Computed values

zinc blende GeSi (#216), Ga substituting for Si neighboring Ga substituting for Si, an ordered alloy, charge -1, spin 1/2, about C2v symmetry, nucleus: Ge with 2 Si at 2.37 Å and 2 Ga at 2.44 Å, with the most spin | r2SCAN on HSE06 geometries (remark: the cell is far too small for this state; the isotropic part lacks core polarization) | isotropic component of the germanium-73 hyperfine tensor 1.31 MHz | anisotropic ⁷³Ge hyperfine coupling constant b (A∥ = a + 2b) -5.77 MHz
short-circuited W(110)/Hf0.5Zr0.5O2(001)/W(110) capacitor with a polar Pca2_1 film, 8 cation planes thick, ordered alloy, bcc W strained to fit the film, abrupt single-domain model, polarization counted from cubic fluorite, polarized from bottom to top, with one added H atom between cation planes 5 and 6 from the bottom, one per 79 Å², neutral cell | LDA on r2SCAN+rVV10 geometries (remark: not checked against measurements) | formation energy of the added H, relative to H2 at 0 K, uncorrected 0.63 eV